Computed values

compound & system & functional & remark & average ICOHP between added Cl and its bonded Sr neighbors (3 in all, at least one more than 0.6 Å above it) [eV] & bond order (ICOBI) averaged over the bonds from added Cl to its Sr neighbours (3 bonded, one or more over 0.6 Å higher than the Cl) \\
\hline
SrO-ended tetragonal SrTiO3(001) after HCl adsorption at 14.9 per nm² on the bare surface & 1.21 nm² supercell & r²SCAN+rVV10 & a lower structure may exist; a rebuilt layer, which a real surface needn't reach; from a provisional projection & -0.76 & 0.10 \\